First-principles data

Formula & System & Theory & Remark & Result \\
\hline
amorphous In-Ga mixed oxide with a molar In-to-Ga ratio of 3:1 & O atom (bonded to 3 In at 2.12 to 2.21 Å), pristine structure from quench run 8 & DFT-r2SCAN & such values missed their lab check; a learned potential made the glass; the sign means little, as η is near 1 & oxygen-17 quadrupolar coupling C_Q 1.98 MHz; asymmetry parameter of the nuclear quadrupole interaction 0.93 \\
amorphous Ga-Zn mixed oxide with a molar Ga-to-Zn ratio of 1:2 & O atom (bonded to 2 Ga and 2 Zn; 3.82 Å from the defect) at an O vacancy holding one H (charge -1; as H on metal; the missing O was bonded to 4 Zn; nearest metals Zn at 1.7 Å, Zn at 2.0 Å, Zn at 2.3 Å, Zn at 2.7 Å and Zn at 3.3 Å) & HSE06 on r²SCAN geometries & such values missed their lab check; a learned potential made the glass; it may ionize in a larger cell; metals trap two of the electrons, and in HSE06 such forms are almost never as stable as charge +1; includes a lasting rearrangement of the glass & oxygen-17 quadrupolar coupling C_Q 3.15 MHz \\
amorphous Ga-Zn oxide (Ga:Zn = 5:1) & O atom (bonded to 3 Ga; 3.87 Å from the defect) at interstitial H (charge +1; as a hydroxyl; nearest metals Ga at 2.3 Å, Ga at 2.4 Å, Ga at 2.6 Å, Zn at 2.6 Å and Ga at 3.1 Å) & DFT-r2SCAN & such values missed their lab check; a learned potential made the glass & oxygen-17 quadrupolar coupling C_Q 5.33 MHz; asymmetry parameter of the nuclear quadrupole interaction 0.28 \\
amorphous In-Ga-Zn oxide (In:Ga:Zn = 3:1:1) & O atom (neighbours Ga at 1.90 Å (which has 5 O), In at 2.17 Å (6 O), In at 2.23 Å (4 O), In at 2.41 Å (5 O); 2.73 Å from the defect) at interstitial H (charge -1; as H on metal; nearest metals Zn at 1.7 Å, In at 1.8 Å, Zn at 2.8 Å, Ga at 3.1 Å and In at 3.2 Å) & LAK on r²SCAN geometries & such values missed their lab check; a learned potential made the glass; usually not the lowest form at this charge & oxygen-17 quadrupolar coupling C_Q 2.90 MHz; asymmetry parameter of the nuclear quadrupole interaction 0.79 \\